formula  method  remark  0 K bond dissociation energy [eV]
gas-phase dissociation Ir(PMe3) → Ir + PMe3  r2SCAN-D4//ωB97X-D3(BJ)  not checked against measurements; includes a large, rough spin-orbit shift  2.95
gas-phase dissociation RuCpH(CO) → RuH(CO) + Cp  B2GP-PLYP-D3(BJ)//ωB97X-D3(BJ)  not checked against measurements  4.03
Cl atom loss from gaseous SnClI to form SnI  B2GP-PLYP-D3(BJ)//ωB97X-D3(BJ)  not checked against measurements  3.80
gas-phase dissociation ZnMe(NiPr2) → ZnMe + NiPr2  B2GP-PLYP-D3(BJ)//ωB97X-D3(BJ)  not checked against measurements  3.14